Computed values

AuZn2 (Immm), same cell size and shape as AuAg2 by optB88-vdW => DOS within ~0.2 eV of EF 0.331 states/eV per atom
Au5Si (C2/m) by DFT-LDA => DOS within ~0.2 eV of EF 0.290 states/eV per atom
Ni3AgSn2Sb (Cm), pressure: 12 GPa by r2SCAN meta-GGA => DOS within ~0.2 eV of EF 0.377 states/eV per atom
AlW5 (C2/m) by DFT-LDA => DOS within ~0.2 eV of EF 0.508 states/eV per atom
SrCuSb2 (P4/nmm), same cell size and shape as CaCuSb2 by DFT-LDA => DOS within ~0.2 eV of EF 0.438 states/eV per atom
Cu5Zn4In (P4/mmm), uniaxial strain ∥ [110]: -0.8% by GGA-PBEsol => DOS within ~0.2 eV of EF 0.227 states/eV per atom, energy relative to the unstrained structure 0.241 meV atom⁻¹, tension-positive uniaxial stress -0.996 GPa
Hf2NbS3Te3 (P3m1), -3% biaxial (0001) strain at constant perpendicular cell length by DFT-LDA => DOS within ~0.2 eV of EF 0.517 states/eV per atom
Sc2MnRuCo4C2 (I4/mmm) by GGA-PBEsol => DOS within ~0.2 eV of EF 0.558 states/eV per atom, spin polarisation in the vicinity of the Fermi level -53.16 %, maximum local spin moment 1.176 Bohr magnetons
Sr2Cu2Al (R-3m), +2.4% (0001) biaxial strain by GGA-PBEsol => DOS within ~0.2 eV of EF 0.674 states/eV per atom, energy relative to the unstrained structure 11.78 meV atom⁻¹, mean in-plane stress (negative in compression) 2.541 GPa
PdPt3In4 (Im-3m) by HISS+SOC => DOS within ~0.2 eV of EF 0.278 states/eV per atom
SnHg2STe2 (Imm2) by r2SCAN meta-GGA => DOS within ~0.2 eV of EF 0.287 states/eV per atom
CrCoTe (Cmcm), pressure: 4 GPa by vdW-DF3-opt1 => DOS within ~0.2 eV of EF 0.551 states/eV per atom